Calculated properties

formula  symmetry  functional  shear modulus G [GPa]  Young's modulus (Y) [GPa]
Ni5SbSe2  I4/mmm  r²SCAN+rVV10  33  84
zirconium tin oxide ZrSnO₄  P2/c  r²SCAN+rVV10  77  202
titanium arsenide Ti₄As₃  I-43d  DFT (PBEsol)  82  207
samarium manganese silicide SmMnSi₂  Cmcm  DFT (r2SCAN)  71  167
lanthanum yttrium oxide La₂Y₂O  P4/mmm  r²SCAN+rVV10  38  94
calcium zirconium nickel arsenide CaZrNi₂As₂  P-3m1  DFT (r2SCAN)  54  140
manganese germanide Mn₁₃Ge₂  P-1  DFT (r2SCAN)  42  107
MgNi2O4  I41/amd  r²SCAN+U  64  171